According to r²SCAN+D3(BJ)-ATM, FrYSe$_2$ (space group R$\bar{3}$m, No. 166) has a min. optical phonon freq. at Γ (imag. as negative) of 49.01 1/cm, an average ε$_∞$ of 5.195, a directionally averaged long-wavelength refractive index of 2.279 and a Δn (n$_e$ − n$_o$) of -0.118.